Computed values

formula & symmetry & functional & result \\
\hline
SnAuPdMg & F$\bar{4}$3m & r2SCAN & imaginary part of the interband dielectric function at 0.5 eV 34; imaginary part of the interband dielectric function at 0.75 eV 46; imaginary part of the interband dielectric function at 1 eV 18; imaginary part of the interband dielectric function at 1.25 eV 8.0; imaginary part of the interband dielectric function at 1.5 eV 13; imaginary part of the interband dielectric function at 2 eV 25 \\
In$_2$RhNiMg$_2$Li$_2$ & P$\bar{4}$m2 & r2SCAN & imaginary part of the interband dielectric function at 3 eV 7.2; imaginary part of the interband dielectric function at 5 eV 5.5 \\
Sc4Mg3In & I4/mmm & r2SCAN & imaginary part of the interband dielectric function at 3 eV 8.0; imaginary part of the interband dielectric function at 5 eV 9.0 \\
Ni$_3$Co$_4$ & Immm & r2SCAN & imaginary part of the interband dielectric function at 3 eV 15; imaginary part of the interband dielectric function at 5 eV 4.0 \\
NiSrAs & P6$_3$/mmc & r2SCAN & imaginary part of the interband dielectric function at 0.5 eV 1.7; imaginary part of the interband dielectric function at 0.75 eV 31; imaginary part of the interband dielectric function at 1 eV 12; imaginary part of the interband dielectric function at 1.25 eV 9.8; imaginary part of the interband dielectric function at 1.5 eV 9.5; imaginary part of the interband dielectric function at 2 eV 5.9 \\
Rh$_2$MgSr$_2$ & P4/mbm & r2SCAN & imaginary part of the interband dielectric function at 3 eV 11; imaginary part of the interband dielectric function at 5 eV 3.6 \\
Hf3N2 & R-3c & r2SCAN & imaginary part of the interband dielectric function at 3 eV 9.8; imaginary part of the interband dielectric function at 5 eV 6.5 \\
CaPdGa & Pbcm & r2SCAN & imaginary part of the interband dielectric function at 0.5 eV 64; imaginary part of the interband dielectric function at 0.75 eV 50; imaginary part of the interband dielectric function at 1 eV 37; imaginary part of the interband dielectric function at 1.25 eV 26; imaginary part of the interband dielectric function at 1.5 eV 22; imaginary part of the interband dielectric function at 2 eV 16 \\
Bi$_3$In$_{12}$Ag & P4/mmm & r2SCAN & imaginary part of the interband dielectric function at 3 eV 8.8; imaginary part of the interband dielectric function at 5 eV 2.1 \\
Zn$_2$Ag$_4$MgSr & R$\bar{3}$m & r2SCAN & imaginary part of the interband dielectric function at 0.5 eV 60; imaginary part of the interband dielectric function at 0.75 eV 31; imaginary part of the interband dielectric function at 1 eV 19; imaginary part of the interband dielectric function at 1.25 eV 19; imaginary part of the interband dielectric function at 1.5 eV 12; imaginary part of the interband dielectric function at 2 eV 7.3 \\
PdNi$_3$Y$_2$Ge$_4$ & P$\bar{4}$m2 & r2SCAN & imaginary part of the interband dielectric function at 3 eV 10; imaginary part of the interband dielectric function at 5 eV 9.1 \\
Pt$_4$Rh$_3$Ni & I4/mmm & r2SCAN & imaginary part of the interband dielectric function at 3 eV 14; imaginary part of the interband dielectric function at 5 eV 4.6 \\
BaCa2LaRh & P4/mmm & r2SCAN & imaginary part of the interband dielectric function at 3 eV 8.6; imaginary part of the interband dielectric function at 5 eV 3.1 \\
Al$_8$Fe$_4$Nd & I4/mmm & r2SCAN & imaginary part of the interband dielectric function at 0.5 eV 59; imaginary part of the interband dielectric function at 0.75 eV 36; imaginary part of the interband dielectric function at 1 eV 29; imaginary part of the interband dielectric function at 1.25 eV 25; imaginary part of the interband dielectric function at 1.5 eV 24; imaginary part of the interband dielectric function at 2 eV 18 \\
NiMo$_3$ & Cmmm & r2SCAN & imaginary part of the interband dielectric function at 0.5 eV 77; imaginary part of the interband dielectric function at 0.75 eV 50; imaginary part of the interband dielectric function at 1 eV 41; imaginary part of the interband dielectric function at 1.25 eV 42; imaginary part of the interband dielectric function at 1.5 eV 41; imaginary part of the interband dielectric function at 2 eV 34 \\
AuSb4Te7 & P-3m1 & r2SCAN+rVV10 & imaginary part of the interband dielectric function at 0.5 eV 32; imaginary part of the interband dielectric function at 0.75 eV 32; imaginary part of the interband dielectric function at 1 eV 29; imaginary part of the interband dielectric function at 1.25 eV 41; imaginary part of the interband dielectric function at 1.5 eV 53; imaginary part of the interband dielectric function at 2 eV 44 \\
Cu$_3$PtLa$_2$ & Pmm2 & r2SCAN & imaginary part of the interband dielectric function at 3 eV 12; imaginary part of the interband dielectric function at 5 eV 5.9 \\
CuCoBa$_2$N & P4/mmm & r2SCAN & imaginary part of the interband dielectric function at 0.5 eV 11; imaginary part of the interband dielectric function at 0.75 eV 18; imaginary part of the interband dielectric function at 1 eV 11; imaginary part of the interband dielectric function at 1.25 eV 16; imaginary part of the interband dielectric function at 1.5 eV 11; imaginary part of the interband dielectric function at 2 eV 13 \\
Al$_2$Cu$_2$La$_3$ & Immm & r2SCAN & imaginary part of the interband dielectric function at 3 eV 9.2; imaginary part of the interband dielectric function at 5 eV 6.4 \\
Pd$_2$Sc$_3$Y & Pmc2$_1$ & r2SCAN & imaginary part of the interband dielectric function at 0.5 eV 65; imaginary part of the interband dielectric function at 0.75 eV 33; imaginary part of the interband dielectric function at 1 eV 23; imaginary part of the interband dielectric function at 1.25 eV 22; imaginary part of the interband dielectric function at 1.5 eV 23; imaginary part of the interband dielectric function at 2 eV 14 \\
Ga$_4$PdRu$_2$ & I4/mmm & r2SCAN & imaginary part of the interband dielectric function at 0.5 eV 63; imaginary part of the interband dielectric function at 0.75 eV 26; imaginary part of the interband dielectric function at 1 eV 22; imaginary part of the interband dielectric function at 1.25 eV 24; imaginary part of the interband dielectric function at 1.5 eV 17; imaginary part of the interband dielectric function at 2 eV 10 \\
In$_9$Au$_2$La$_3$ & Immm & r2SCAN & imaginary part of the interband dielectric function at 0.5 eV 66; imaginary part of the interband dielectric function at 0.75 eV 43; imaginary part of the interband dielectric function at 1 eV 39; imaginary part of the interband dielectric function at 1.25 eV 34; imaginary part of the interband dielectric function at 1.5 eV 36; imaginary part of the interband dielectric function at 2 eV 25 \\
CuMgLa & Pmma & r2SCAN & imaginary part of the interband dielectric function at 0.5 eV 93; imaginary part of the interband dielectric function at 0.75 eV 55; imaginary part of the interband dielectric function at 1 eV 39; imaginary part of the interband dielectric function at 1.25 eV 26; imaginary part of the interband dielectric function at 1.5 eV 22; imaginary part of the interband dielectric function at 2 eV 15 \\
CuPdHf$_2$ & P4/mmm & r2SCAN & imaginary part of the interband dielectric function at 3 eV 5.9; imaginary part of the interband dielectric function at 5 eV 10 \\
AlCrRh$_2$ & P4/mmm & r2SCAN & imaginary part of the interband dielectric function at 0.5 eV 69; imaginary part of the interband dielectric function at 0.75 eV 45; imaginary part of the interband dielectric function at 1 eV 40; imaginary part of the interband dielectric function at 1.25 eV 35; imaginary part of the interband dielectric function at 1.5 eV 23; imaginary part of the interband dielectric function at 2 eV 21 \\
ZnGaSn & I4mm & r2SCAN & imaginary part of the interband dielectric function at 0.5 eV 140; imaginary part of the interband dielectric function at 0.75 eV 119; imaginary part of the interband dielectric function at 1 eV 72; imaginary part of the interband dielectric function at 1.25 eV 59; imaginary part of the interband dielectric function at 1.5 eV 45; imaginary part of the interband dielectric function at 2 eV 17 \\
Zn$_3$Cu$_2$Ba & Cmcm & r2SCAN & imaginary part of the interband dielectric function at 3 eV 9.1; imaginary part of the interband dielectric function at 5 eV 4.1 \\
AuIr$_2$Hf$_2$ & P4/mbm & r2SCAN & imaginary part of the interband dielectric function at 3 eV 13; imaginary part of the interband dielectric function at 5 eV 12 \\
Rh2CrGa & I4/mmm & r2SCAN & imaginary part of the interband dielectric function at 3 eV 16; imaginary part of the interband dielectric function at 5 eV 8.9 \\
TaTi$_2$C$_3$ & Pnma & r2SCAN & imaginary part of the interband dielectric function at 0.5 eV 13; imaginary part of the interband dielectric function at 0.75 eV 8.1; imaginary part of the interband dielectric function at 1 eV 7.4; imaginary part of the interband dielectric function at 1.25 eV 7.2; imaginary part of the interband dielectric function at 1.5 eV 7.3; imaginary part of the interband dielectric function at 2 eV 8.6 \\
In$_3$Ni$_2$Mg$_8$ & Cmmm & r2SCAN & imaginary part of the interband dielectric function at 3 eV 10; imaginary part of the interband dielectric function at 5 eV 2.4 \\
PtIr$_2$Sc$_3$ & P4/mmm & r2SCAN & imaginary part of the interband dielectric function at 0.5 eV 62; imaginary part of the interband dielectric function at 0.75 eV 61; imaginary part of the interband dielectric function at 1 eV 41; imaginary part of the interband dielectric function at 1.25 eV 31; imaginary part of the interband dielectric function at 1.5 eV 19; imaginary part of the interband dielectric function at 2 eV 9.6 \\